Calculated properties

Task: estimate the HSE06 result for ScPtGa (Pnma) (remark: not checked against measurements).
Answer: total Fermi surface area, summed over both spins 22.0 Å⁻², Fermi velocity averaged over the Fermi surface 7.27 ×10⁵ m/s and electronic density of states at the Fermi energy, N(EF) 0.353 states/(eV atom)